Cr₂Ga₃Si (chromium gallium silicide) [Cmce] by r²SCAN → formation energy -0.09 eV per atom
Na₄MgWO₆ (sodium magnesium tungsten oxide) [P1̄] by r²SCAN+rVV10 → shear modulus 63 GPa, Young's modulus 154 GPa